ωB97M-V//ωB97X-D3(BJ) gives gaseous RhO(OH)2 (name: dihydroxooxorhodium) (remark: not checked against measurements) a vertical ionization energy of 10.27 eV and an EA_v of 1.91 eV.